Computed values

ωB97M-V//PBE0-D3(BJ) gives the gas-phase reaction Ti(OtBu)4 + H2 → TiH(OtBu)3 + tBuOH (remark: not checked against measurements) a ΔH^‡ at 298 K for one step, referenced to isolated reactants of 150.3 kJ/mol, an apparent Gibbs free energy barrier of the single step at 298 K and 1 bar, relative to infinitely separated reactants of 189 kJ/mol, an apparent Gibbs free energy barrier of the single step at 500 K and 1 bar, relative to infinitely separated reactants of 216 kJ/mol and an apparent Gibbs free energy barrier of the single step at 700 K and 1 bar, relative to infinitely separated reactants of 242 kJ/mol.
CCSD(T)//PBE0-D3(BJ) gives the gas-phase reaction SiCl3OCH(CH3)2 → CH3CHCH2 + SiCl3OH (remark: the same calculation in ωB97M-V missed its lab check on main-group barriers) a single-step activation enthalpy at 298 K of 229.9 kJ/mol.